Crystal	Symmetry	Case	Theory	Remark	Result
wurtzite AlN with 2.08% of the anions replaced by P	-	σ = 0, Al48PN47 supercell	r²SCAN+rVV10	-	low-frequency dielectric constant for E ⊥ c, clamped cell 7.91; static dielectric constant along c at fixed strain 9.42
isolated Cl⁰–Y⁰ atom pair	-	lowest electronic state found, head-on collision, vs. center-of-mass energy	scalar-relativistic PBE0	not checked against measurements	minimum interatomic separation R_min in a collision at 1 eV 1.760 Å; minimum interatomic separation R_min in a collision at 3 eV 1.701 Å; minimum interatomic separation R_min in a collision at 10 eV 1.559 Å; minimum interatomic separation R_min in a collision at 30 eV 1.347 Å; minimum interatomic separation R_min in a collision at 100 eV 1.055 Å; minimum interatomic separation R_min in a collision at 300 eV 0.794 Å
SiHCl2 adsorbed on the Si-terminated (111) face of C54-type TiSi2 after preadsorption of 8.8 Br atoms per nm²	-	1.36 nm² surface supercell	RPBE//rev-vdW-DF2	the same calculation in rev-vdW-DF2 missed its lab check on clean surfaces; the surface itself rearranges; the layer rearranges into a higher form than its reference, and a lower one may exist; an adsorbed state may be short-lived; the layer has a lower arrangement that the search missed; the search may have missed a lower arrangement of the layer; may include a further rebuilding of the surface; the layer is metastable	E_f [HCl(g)/SiH4(g)/H2(g) reference] -0.04 eV; E_ads − E_ads(clean surface), positive if weaker 1.34 eV
amorphous InGaZnO4 of low density (5.53 g/cm³)	-	Ga atom (bonded to 4 O; 3.18 Å from the defect) at interstitial H (charge -1; as H on metal; nearest metals Zn at 1.6 Å, Zn at 2.0 Å, Zn at 2.6 Å, Ga at 3.1 Å and Ga at 3.2 Å)	LAK on r²SCAN geometries	such values missed their lab check; a learned potential made the glass; usually not the lowest form at this charge	nuclear quadrupole coupling constant C_Q of ⁷¹Ga 18.5 MHz
protolysis reaction TaF5(g) + CH3CH(CH3)OH(g) → Ta(CH3CH(CH3)O)F4(g) + HF(g)	-	-	ωB97M-V//ωB97X-D3(BJ)	this method missed its lab check on transition metals' reaction enthalpies	enthalpy of reaction at 298 K 0.8 kJ mol⁻¹; reaction Gibbs free energy (T = 100 °C, p = 1 bar) 10.3 kJ mol⁻¹; reaction Gibbs free energy (T = 200 °C, p = 1 bar) 13.8 kJ mol⁻¹; reaction Gibbs free energy (T = 300 °C, p = 1 bar) 17.3 kJ mol⁻¹; reaction Gibbs free energy (T = 400 °C, p = 1 bar) 20.8 kJ mol⁻¹
gaseous Pt(CO)	-	name: carbonylplatinum	r²SCAN-D4//ωB97X-D3(BJ)	not checked against measurements	vertical IE 9.43 eV; E(neutral) − E(anion) with both at the neutral equilibrium geometry 1.21 eV; adiabatic electron affinity 1.28 eV; negative-ion vertical detachment energy 1.28 eV
wurtzite zinc oxide	-	Al replacing Zn paired with a Zn monovacancy, lowest-energy structure on the migration pathway	GGA-PBEsol	a rival form or path lies close; not checked against measurements	lowest eigenvalue of the elastic dipole tensor in charge state -1, with the Fermi level at the VBM (positive for lattice expansion) -4.2 eV; median eigenvalue of Pij for q = -1 and EF = Ev (positive = lattice expansion) -3.6 eV; maximum principal elastic dipole, charge -1, EF − E_VBM = 0 (positive for expansion) -2.4 eV
FeSi-type ruthenium monosilicide	P213, #198	S replacing Si	HSE	a further charge may be stable; this method missed its lab check	highest stable charge state 2 e; lowest charge state that is stable 0.00 e
HF adsorbed on Cu(100), with half a layer of Cl in fourfold hollows (c(2×2))	-	intact molecule, surface coverage 0.99 nm^-2	rev-vdW-DF2	not checked against measurements	energy of adsorption, negative when adsorption is favorable -0.14 eV
amorphous SiO2 with 4.1×10¹⁴ OH/cm²	-	reaction O-H* + SiH2I2 → O-SiHI2* + H2, cell footprint 1.45 nm², gas pressure set to 10 Pa	transition-state theory on HSE06-D3(BJ)//r²SCAN+rVV10	r2SCAN+rVV10 missed its lab check on sticking probabilities; one patch of a glass that a learned potential made; the slab has a lower form; with estimated vibrations	log10 of the forward rate constant from the adsorbed state (s⁻¹) at 250 °C -1.6
inward diffusion of O at the Si-terminated tetragonal WSi2(112) surface	-	1.2 O atoms/nm², from its most stable site on the surface to that up to 2.15 Å deep	BEEF-vdW on rescaled rev-vdW-DF2 geometries	not checked against measurements	overall barrier height excluding zero-point energy 2.87 eV
NiAl (nickel monoaluminide)	Pm-3m, #221	solute Ru atoms, Δμi ≤ 0 and vacancy E_f ≥ 0 as the only bounds on the rich limits, no limits from other compounds	RPBE on r²SCAN geometries	the same calculation in r2SCAN missed its lab check; this route is in doubt	activation energy for Al-vacancy-mediated diffusion at equilibrium under Ni-rich conditions, referenced to the most stable site 3.14 eV; Q (V_Al mechanism, equilibrium, Al-rich, from the most stable site) 6.26 eV